{"formula": "Cd2P3I", "sg": "C2/c", "xc": "DFT-r2SCAN", "effective longitudinal optical phonon frequency [meV]": 14}
{"formula": "TlLuS2", "sg": "R-3m, rhombohedral", "xc": "DFT-r2SCAN", "effective longitudinal optical phonon frequency [meV]": 27}